First-principles data

According to PBEsol, IrCuB [Fdd2] has a resistivity at 300 K of a square wire 8 nm wide of 79.8 μΩ cm.